the gas-phase dissociation Si(CH2tBu)(OMe)3⁺ → Si(CH2tBu)(OMe)2 + OCH3⁺ (rearranged) by ωB97M-V//ωB97X-D3(BJ) (remark: not checked against measurements) => E_diss at 0 K 3.59 eV
gas-phase dissociation CF2=CFCH=CH2⁺ → CF2CFCHCH + H⁺, parent molecule: 1,1,2-trifluoro-1,3-butadiene by ωB97M-V//ωB97X-D3(BJ) (remark: not checked against measurements) => E_diss at 0 K 9.53 eV
gas-phase dissociation TaCl5(PMe3)⁺ → TaCl4(PMe3)⁺ + Cl by ωB97M-V//ωB97X-D3(BJ) (remark: not checked against measurements) => E_diss at 0 K 1.32 eV
gas-phase dissociation Ru(acac)(CO)2⁺ → Ru(CO)2 + acac⁺ (rearranged), acac: acetylacetonato by ωB97M-V//ωB97X-D3(BJ) (remark: not checked against measurements) => E_diss at 0 K 5.19 eV
the gas-phase dissociation BH2⁻ → BH + H⁻ by ωB97M-V//ωB97X-D3(BJ) (remark: not checked against measurements; a ground state's spin is unsure) => E_diss at 0 K 2.97 eV
gas-phase dissociation BMe2(NEtMe)⁺ → BMe2 + NEtMe⁺ (rearranged) by ωB97M-V//ωB97X-D3(BJ) (remark: not checked against measurements) => E_diss at 0 K 2.19 eV
gas-phase release of a singly charged bromine cation from PCl₂Br⁺ to form PCl₂ by ωB97M-V//ωB97X-D3(BJ) (remark: not checked against measurements) => E_diss at 0 K 4.65 eV
gas-phase dissociation Cu(acac)(N2)⁺ → Cu(N2)⁺ + acac, acac: acetylacetonato by ωB97M-V//ωB97X-D3(BJ) (remark: not checked against measurements) => E_diss at 0 K 3.00 eV
gas-phase dissociation IrMe(CO)⁻ → Ir(CO) + CH3⁻ by ωB97M-V//ωB97X-D3(BJ) (remark: not checked against measurements; includes a large, rough spin-orbit shift) => E_diss at 0 K 4.43 eV
the gas-phase dissociation TiCl4(PMe3)⁺ → TiCl4⁺ + PMe3 by ωB97M-V//ωB97X-D3(BJ) (remark: not checked against measurements) => E_diss at 0 K 3.86 eV
the gas-phase dissociation WOCl4(AsH3)⁺ (in loosely held pieces) → WOCl4⁺ + AsH3 by ωB97M-V//ωB97X-D3(BJ) (remark: not checked against measurements; DFT may falsely share the charge between the ion's pieces) => E_diss at 0 K 1.48 eV
the gas-phase dissociation Fe(dmbd)⁺ → Fe + dmbd⁺, dmbd: 2,3-dimethylbutadiene by ωB97M-V//ωB97X-D3(BJ) (remark: not checked against measurements) => E_diss at 0 K 3.12 eV
gas-phase dissociation Sb(CF3)2⁺ (rearranged) → Sb(CF3)⁺ + CF3 by ωB97M-V//ωB97X-D3(BJ) (remark: not checked against measurements) => E_diss at 0 K 2.63 eV
the gas-phase dissociation Ru(EtCp)Me(CO)⁻ → Ru(EtCp)(CO)⁻ + CH3 by ωB97M-V//ωB97X-D3(BJ) (remark: not checked against measurements) => E_diss at 0 K 2.73 eV
Br⁻ + CCl dissociation channel of isolated CClBr⁻ by ωB97M-V//ωB97X-D3(BJ) (remark: not checked against measurements) => E_diss at 0 K 1.04 eV
unimolecular decomposition YOBr⁻ → Br + YO⁻ in vacuum by ωB97M-V//ωB97X-D3(BJ) (remark: not checked against measurements) => E_diss at 0 K 4.12 eV
gas-phase fragmentation pathway [NiO]⁻ → [O]⁻ + Ni by ωB97M-V//ωB97X-D3(BJ) (remark: not checked against measurements; unsure, as CCSD(T) disagrees; the double hybrid and the other functionals disagree; a ground state's spin is unsure) => E_diss at 0 K 3.55 eV
the gas-phase dissociation FeCpH(CO)2⁻ → FeCp(CO)2 + H⁻ by ωB97M-V//ωB97X-D3(BJ) (remark: not checked against measurements; the double hybrid and the other functionals disagree) => E_diss at 0 K 1.97 eV
gas-phase dissociation ZrCl2(NMe2)2⁺ → ZrCl(NMe2)2 + Cl⁺ by ωB97M-V//ωB97X-D3(BJ) (remark: not checked against measurements) => E_diss at 0 K 10.37 eV
gas-phase dissociation GaMe3(PMe3)⁺ → GaMe3⁺ + PMe3 by ωB97M-V//ωB97X-D3(BJ) (remark: not checked against measurements) => E_diss at 0 K 1.79 eV
gas-phase dissociation ZrCp(NH2)3⁺ → ZrCp(NH2)2⁺ + NH2 by ωB97M-V//ωB97X-D3(BJ) (remark: not checked against measurements) => E_diss at 0 K 1.80 eV
Cl loss from AlCl₂(NiPr₂)⁺ to give AlCl(NiPr₂)⁺ in the gas phase by ωB97M-V//ωB97X-D3(BJ) (remark: not checked against measurements) => E_diss at 0 K 3.45 eV
rearranged CHFBr₂⁺ → CHFBr + Br⁺ (gas phase) by ωB97M-V//ωB97X-D3(BJ) (remark: not checked against measurements) => E_diss at 0 K 4.13 eV
the gas-phase dissociation SiF(NH2)2⁺ → SiF(NH2)⁺ + NH2 by ωB97M-V//ωB97X-D3(BJ) (remark: not checked against measurements) => E_diss at 0 K 5.50 eV